Formula & Symmetry & Method & Calculated smallest direct gap [eV] & experiment \\
\hline
Pb2CdSTe2 & P-3m1 & DFT (r2SCAN) & 1.113 & - \\
silicon carbide & P3m1 & hybrid DFT (HSE06) & 3.349 & SiC (cubic, F-43m): smallest direct gap 6.0 eV (300 K) \\